Calculated properties

LaScAl2O6 (space group Imm2), +1.6% biaxial strain in the (001) plane by vdW-DF -> mean electron effective mass 1.75 m_e
C14H12Br4 (space group P-1), at 1.5 GPa by r2SCAN+D3(BJ) -> mean electron effective mass 0.89 m_e
LuMoN3 (space group Ama2) by HSE06 (remark: doubtful) -> mean electron effective mass 1.09 m_e
ordered PbMgS0.5Se1.5 (space group P4mm), under an applied pressure of 1.5 GPa by PBEsol -> mean electron effective mass 0.23 m_e